{"compound": "TlTeF5", "space_group": "Pnma, no. 62", "method": "r2SCAN+rVV10", "shear modulus [GPa]": 10, "Young's modulus [GPa]": 27}
{"compound": "Th2PdZn16", "space_group": "R3m, no. 160", "method": "r2SCAN", "shear modulus [GPa]": 62, "Young's modulus [GPa]": 155}
{"compound": "Na4BaBi2", "space_group": "R-3m", "method": "r2SCAN+rVV10", "shear modulus [GPa]": 16, "Young's modulus [GPa]": 38}
{"compound": "Hg5Te4Se", "space_group": "I-4, no. 82", "method": "r2SCAN+rVV10", "shear modulus [GPa]": 13, "Young's modulus [GPa]": 36}
{"compound": "Mg4AuTi5O16", "space_group": "P1, no. 1", "method": "r2SCAN", "shear modulus [GPa]": 59, "Young's modulus [GPa]": 154}
{"compound": "Na3Sr2TaO6", "space_group": "C2/m, no. 12", "method": "r2SCAN", "shear modulus [GPa]": 41, "Young's modulus [GPa]": 102}
{"compound": "Dy2NiSi2", "space_group": "C2/m, no. 12", "method": "r2SCAN+rVV10", "shear modulus [GPa]": 70, "Young's modulus [GPa]": 173}
{"compound": "Mg2HfZr2", "space_group": "I4/mmm, no. 139", "method": "r2SCAN", "shear modulus [GPa]": 40, "Young's modulus [GPa]": 100}
{"compound": "Pr2Ti3O8Br2", "space_group": "Pbcn, no. 60", "method": "r2SCAN", "shear modulus [GPa]": 47, "Young's modulus [GPa]": 119}
{"compound": "Sc6In2N", "space_group": "Fm-3m", "method": "PBEsol", "shear modulus [GPa]": 55, "Young's modulus [GPa]": 135}
{"compound": "Sc3Tl", "space_group": "Pm-3m, no. 221", "method": "r2SCAN", "shear modulus [GPa]": 42, "Young's modulus [GPa]": 105}
{"compound": "VSCl", "space_group": "C2/m, no. 12", "method": "r2SCAN+D4", "shear modulus [GPa]": 19, "Young's modulus [GPa]": 47}
{"compound": "Cu4Si", "space_group": "I4/m, no. 87", "method": "PBEsol", "shear modulus [GPa]": 60, "Young's modulus [GPa]": 160}
{"compound": "X2-Sc2SiO5", "method": "r2SCAN", "shear modulus [GPa]": 70, "Young's modulus [GPa]": 178}
{"compound": "Fe31RhPd32", "space_group": "I4/mmm", "method": "r2SCAN", "shear modulus [GPa]": 70, "Young's modulus [GPa]": 186}
{"compound": "NiRh3", "space_group": "I4/mmm, no. 139", "method": "PBEsol", "shear modulus [GPa]": 139, "Young's modulus [GPa]": 356}
{"compound": "AgHg2F3", "space_group": "C2/m", "method": "r2SCAN+D4", "shear modulus [GPa]": 11, "Young's modulus [GPa]": 31}
{"compound": "Cu2ZrSe3", "space_group": "C2/m, no. 12", "method": "r2SCAN", "shear modulus [GPa]": 24, "Young's modulus [GPa]": 63}
{"compound": "Li3AgSn", "space_group": "R3m", "method": "r2SCAN+rVV10", "shear modulus [GPa]": 22, "Young's modulus [GPa]": 55}
{"compound": "NbPtTe5", "space_group": "Cmcm, no. 63", "method": "r2SCAN+rVV10", "shear modulus [GPa]": 19, "Young's modulus [GPa]": 48}
{"compound": "AuAsSe", "space_group": "Pnma, no. 62", "method": "r2SCAN", "shear modulus [GPa]": 11, "Young's modulus [GPa]": 32}
{"compound": "PtVO4", "space_group": "I41md, no. 109", "method": "r2SCAN", "shear modulus [GPa]": 106, "Young's modulus [GPa]": 280}
{"compound": "Y3Te4", "space_group": "I4/mmm", "method": "r2SCAN", "shear modulus [GPa]": 32, "Young's modulus [GPa]": 79}
{"compound": "Ca11Cu4In9", "space_group": "Cmmm, no. 65", "method": "r2SCAN+rVV10", "shear modulus [GPa]": 26, "Young's modulus [GPa]": 65}